PBE gives AlLiZn2 [Fm-3m] a density of 4.52 g/cm³, an energy above the convex hull of competing phases of 6 meV/atom, an atomization energy per atom of 1.95 eV/atom and a DOS at EF of 0.25 per eV per atom.
r2SCAN gives CuLi4O4Tm [C2/m] (remark: 4f moments left out) a magnetic moment of 0.0 Bohr magnetons per atom.